First-principles data

gas-phase reaction SiCl3(OiPr) → SiHCl3 + Me2CO; r²SCAN-D4//PBE0-D3(BJ) (remark: not checked against measurements); ΔH_298K for the reaction 163.3 kJ mol⁻¹
gas-phase ligand exchange Rh(Me-amd)(CO)2 + AlH3 → RhH(CO)2 + AlH2(Me-amd), Me-amd: N,N'-dimethylacetamidinate; r²SCAN-D4//ωB97X-D3(BJ) (remark: not checked against measurements); 298 K reaction enthalpy -54.9 kJ mol⁻¹
gas-phase ligand-exchange reaction RuCl₂(CO)₃ + BH₃ → RuHCl(CO)₃ + BH₂Cl; r²SCAN-D4//ωB97X-D3(BJ) (remark: not checked against measurements); 298 K reaction enthalpy -77.5 kJ mol⁻¹
the gas-phase ligand exchange Ru(C2H5)Cp(CO)2 + SiCl4 → RuCpCl(CO)2 + SiCl3CH2CH3; ωB97M-V//ωB97X-D3(BJ) (remark: not checked against measurements); 298 K reaction enthalpy -30.4 kJ mol⁻¹; reaction free energy ΔG at 100 °C and 1 bar -39.0 kJ mol⁻¹; reaction free energy ΔG at 200 °C and 1 bar -41.0 kJ mol⁻¹; reaction free energy ΔG at 300 °C and 1 bar -43.0 kJ mol⁻¹; reaction free energy ΔG at 400 °C and 1 bar -44.9 kJ mol⁻¹
gas-phase reaction Al(N(CH3)2)2(EtCp) → Al(cyclo[C(CH2CH2)CHCHCHCH])(N(CH3)2) + HN(CH3)2; rev-vdW-DF2//PBE0-D3(BJ) (remark: not checked against measurements); ΔH_298K of reaction 129.9 kJ mol⁻¹
the gas-phase reaction As(NiPr2)3 → As(NHiPr)(NiPr2)2 + propene; PBE0-D3(BJ) (remark: not checked against measurements); ΔH_298K for the reaction 50.4 kJ mol⁻¹; ΔS of reaction at T = 298 K and p = 1 bar 211 J/(mol K)
the gas-phase reaction MoOCl3 + NH3 → MoOCl2(NH2) + HCl; ωB97M(2)//PBE0-D3(BJ) (remark: not checked against measurements); ΔH_298K for the reaction 37.8 kJ mol⁻¹
gas-phase reaction ZrEt4 + H2S → ZrEt3(SH) + C2H6; CCSD(T)//PBE0-D3(BJ) (remark: not checked against measurements); ΔH_298K for the reaction -158.0 kJ mol⁻¹
gas-phase reaction InMe2(OiPr) + HF → InMe2F + iPrOH; ωB97M-V//PBE0-D3(BJ) (remark: not checked against measurements); ΔH_298K for the reaction -45.1 kJ mol⁻¹; reaction free energy at 298 K and 1 bar -55 kJ mol⁻¹; reaction free energy at 500 K and 1 bar -63 kJ mol⁻¹; reaction free energy at 700 K and 1 bar -71 kJ mol⁻¹
gas-phase reaction Al(NEt2)3 → Al(NHEt)(NEt2)2 + C2H4; ωB97M(2)//PBE0-D3(BJ) (remark: not checked against measurements); ΔH_298K for the reaction 73.3 kJ mol⁻¹
gas-phase reaction Al(C2H5)2(CH3) → Al(C2H5)(CH3) + C2H5; r²SCAN+rVV10//PBE0-D3(BJ) (remark: not checked against measurements); ΔH_298K of reaction 291.5 kJ mol⁻¹
gas-phase ligand-exchange reaction IrF₆ + TiCl₄ → IrClF₅ + TiCl₃F; CCSD(T)//ωB97X-D3(BJ) (remark: not checked against measurements; strong spin-orbit coupling is left out); 298 K reaction enthalpy -55.7 kJ mol⁻¹
the gas-phase reaction As(OtBu)3 + NH3 → As(NH2)(OtBu)2 + tBuOH; CCSD(T)//PBE0-D3(BJ) (remark: not checked against measurements); ΔH_298K for the reaction 28.1 kJ mol⁻¹
gas-phase reaction SiF₄ + CH₃OH → SiF₃OCH₃ + HF; PBE0-D3(BJ)//ωB97X-D3(BJ); 298 K reaction enthalpy 25.4 kJ mol⁻¹
gas-phase reaction B(NEt2)3 → B(NHEt)(NEt2)2 + C2H4; r²SCAN-D4//PBE0-D3(BJ) (remark: not checked against measurements); ΔH_298K for the reaction 76.4 kJ mol⁻¹
gas-phase ligand-exchange reaction WF₆ + Zn(C₂H₅)₂ → W(C₂H₅)F₅ + Zn(C₂H₅)F; ωB97M-V//ωB97X-D3(BJ) (remark: not checked against measurements); 298 K reaction enthalpy 38.5 kJ mol⁻¹; reaction free energy ΔG at 100 °C and 1 bar 32.4 kJ mol⁻¹; reaction free energy ΔG at 200 °C and 1 bar 30.8 kJ mol⁻¹; reaction free energy ΔG at 300 °C and 1 bar 29.1 kJ mol⁻¹; reaction free energy ΔG at 400 °C and 1 bar 27.4 kJ mol⁻¹
gas-phase ligand-exchange reaction SiBr₄ + AlCl₃ → SiBr₃Cl + AlBrCl₂; PBE0-D3(BJ)//ωB97X-D3(BJ) (remark: not checked against measurements); 298 K reaction enthalpy -4.1 kJ mol⁻¹
gas-phase ligand-exchange reaction AlH(CH₃)₂ + SiH₂Cl₂ → AlH(CH₃)Cl + SiH₂ClCH₃; ωB97M-V//ωB97X-D3(BJ) (remark: not checked against measurements); 298 K reaction enthalpy -81.9 kJ mol⁻¹; reaction free energy ΔG at 100 °C and 1 bar -82.6 kJ mol⁻¹; reaction free energy ΔG at 200 °C and 1 bar -83.2 kJ mol⁻¹; reaction free energy ΔG at 300 °C and 1 bar -83.7 kJ mol⁻¹; reaction free energy ΔG at 400 °C and 1 bar -84.3 kJ mol⁻¹
the gas-phase reaction Bi(OEt)3 + H2O → Bi(OH)(OEt)2 + EtOH; CCSD(T)//PBE0-D3(BJ) (remark: not checked against measurements); ΔH_298K for the reaction 6.7 kJ mol⁻¹
the gas-phase reaction Ru(C2H5)Cp(CO)2 + B(OH)(OSiH3)2 → Ru(OB(OSiH3)2)Cp(CO)2 + C2H6, second reactant: a molecular model of boron's hydroxyl; surface modeled: silica; PBE0-D3(BJ)//ωB97X-D3(BJ) (remark: not checked against measurements); 298 K reaction enthalpy -12.2 kJ mol⁻¹
gas-phase reaction MoHI3 → MoI2 + HI; ωB97M(2)//PBE0-D3(BJ) (remark: not checked against measurements); ΔH_298K for the reaction 203.9 kJ mol⁻¹
gas-phase reaction MoOI3 → MoOI2 + I; ωB97M-V//PBE0-D3(BJ) (remark: not checked against measurements; unsure, as CCSD(T) disagrees); ΔH_298K of reaction 178.2 kJ mol⁻¹
gas-phase reaction SiCl(CH3)3 + Si(NH2)3 → Si(CH3)3 + SiCl(NH2)3, second reactant: a molecular model of a K centre, which is a threefold Si with an unpaired electron; surface modeled: silicon nitride; CCSD(T)//ωB97X-D3(BJ) (remark: not checked against measurements); 298 K reaction enthalpy -9.9 kJ mol⁻¹
gas-phase reaction Al(CH3CH(CH3)O)(CH3)2 + Si(O)(OSiH3)3 → Al(CH3C(CH3)O)(CH3)2 + Si(OH)(OSiH3)3, second reactant: a molecular model of a non-bridging oxygen, which is an Si-O radical; surface modeled: silica; r²SCAN-D4//ωB97X-D3(BJ) (remark: not checked against measurements; the pair has a much lower bound form, so the molecule may stay on the site instead); 298 K reaction enthalpy -127.8 kJ mol⁻¹